Computed values

We ran GGA-PBEsol on an atomically thin sheet of GaIn3Te2Se2 (uniaxial ΔL/L_0 = -1% along the in-plane direction orthogonal to a shortest lattice vector) and found that its in-plane lateral strain is 0.270 %.
When an atomically thin sheet of Bi2AsSb3Se4Te5 (uniaxial strain of +2.4% parallel to the shortest primitive vector) is calculated with LDA, the in-plane lateral strain is -0.613 %.
We ran GGA-PBEsol on a sheet of MgFeClBr3 (+1% uniaxial strain in its plane, at right angles to a shortest lattice vector) and found that its in-plane lateral strain is -0.250 %.
We ran GGA-PBE on an atomically thin sheet of MoWSe3Te (uniaxial ΔL/L_0 = +1.5% along the in-plane direction orthogonal to a shortest lattice vector) and found that its in-plane lateral strain is -0.283 %.
When an atomically thin sheet of ordered MoSe0.5S1.5 (uniaxial strain of +1.6% parallel to the shortest primitive vector) is calculated with GGA-PBEsol, the in-plane lateral strain is -0.374 %.
When an atomically thin sheet of ordered MoS0.5Se1.5 (uniaxial ΔL/L_0 = -1% along the in-plane direction orthogonal to a shortest lattice vector) is calculated with GGA-PBEsol, the in-plane lateral strain is 0.225 %.
We ran GGA-PBE on an atomically thin sheet of molybdenum ditelluride (uniaxial ΔL/L_0 = +1.5% along the in-plane direction orthogonal to a shortest lattice vector) and found that its in-plane lateral strain is -1.212 %.
We ran GGA-PBE on a sheet of SnGeO2 (+1.2% uniaxial strain along a shortest lattice vector) and found that its in-plane lateral strain is 0.190 %.
When an atomically thin sheet of SnHfS4 (uniaxial strain of +4.5% parallel to the shortest primitive vector) is calculated with GGA-PBEsol, the in-plane lateral strain is -1.169 %.
When an atomically thin sheet of MoWS2Se2 (uniaxial strain of +3.2% parallel to the shortest primitive vector) is calculated with GGA-PBE, the in-plane lateral strain is -0.739 %.
When an atomically thin sheet of B2PN (uniaxial strain of +0.8% parallel to the shortest primitive vector) is calculated with GGA-PBE, the in-plane lateral strain is -0.192 %.
We ran GGA-PBEsol on an atomically thin sheet of ordered Hf0.5Zr0.5S2 (uniaxial strain of +1.6% parallel to the shortest primitive vector) and found that its in-plane lateral strain is -0.306 %.